DFT results

GGA-PBE predicts that orthorhombic GaPbCu6 [Pmm2] has a volume of 15 Å³ per atom.

vdW-DF-cx gives In3Na5O4 [C2/m] a volume of 18 Å³ per atom.

DFT-LDA predicts that trigonal TiS2 [P-3m1] (under biaxial strain of +3% in the (0001) plane) (remark: doubtful) has a density of states within about 0.2 eV of the Fermi level of 0.183 states/eV per atom.

PET-OMat-S (machine-learned potential) predicts that Ce3ZrO8 [C2/c] (+1.2% biaxial strain in the (010) plane) has an energy relative to the unstrained cell of 3.852 meV/atom and a mean in-plane stress, positive in tension of 3.767 GPa.

GGA-PBEsol gives orthorhombic Al5Ti3 [Pmmm] (under biaxial strain of +1% in the (010) plane) a lattice constant a of 3.921 Å, a lattice constant b of 3.967 Å, a lattice constant c of 8.136 Å, a density of 3.655 g/cm³, a mean distance to the nearest neighbour of 2.760 Å and a shortest distance from Al to its first shell of neighbours of 2.738 Å.

GGA-PBE predicts that B2 ZnTi has a volume of 16 Å³ per atom.

GGA-PBEsol predicts that cubic AgAlO3 [Pm-3m] has a bulk modulus of 158 GPa.

BLYP gives monoclinic NbV2TiO8 [C2/m] a net magnetic moment of 0.2 μB per atom.

SevenNet-0 (machine-learned potential) predicts that tetragonal Al8CoY2 [P4/mmm] (remark: without LO-TO splitting) has a highest zone-center phonon frequency of 318 cm⁻¹.

PET-OMat-S (machine-learned potential) gives orthorhombic Ti2TaZrSi4 [Pmmm] a formation energy of -0.4 eV per atom.

MACE-MPA-0 (machine-learned potential) gives cubic Li4OS [P-43m] (remark: doubtful: the cell is unstable against strain in DFT) an elastic constant C11 of 39.85 GPa, an elastic constant C12 of 40.40 GPa and an elastic constant C44 of -10.29 GPa.

GGA-PBEsol predicts that hexagonal BaF2 [P-62m] has a density of 5.613 g/cm³, a mean distance to the nearest neighbour of 2.639 Å, a lattice constant a of 6.753 Å, a lattice constant c of 3.940 Å and a mean distance from the F site to its first shell of neighbours of 2.864 Å. As measured, BaF2 (Fm-3m) has a density of 4.85 g/cm³ (single crystal).

WC predicts that tetragonal VZrCN [P4/mmm] (at the lattice parameters of ZrNbCN) (remark: doubtful) has a largest spin moment on one atom of 0.487 μB.

GGA-PBE gives monoclinic TaP2 [C2/m] (at the lattice parameters of MoP2) a density of states within about 0.2 eV of the Fermi level of 0.103 states/eV per atom.

r²SCAN gives CoNi3Si4 [R3] (-1% biaxial strain in the (0001) plane) a density of states within about 0.2 eV of the Fermi level of 0.254 states/eV per atom.

GGA-PBE gives FePt2Li [P4/mmm] (on the lattice of FePt2Ni) a density of states within about 0.2 eV of the Fermi level of 0.706 states/eV per atom, a mean Fermi velocity of 3.897 10⁵ m/s, a spin polarisation near the Fermi level of -47.67 % and a largest spin moment on one atom of 3.034 μB.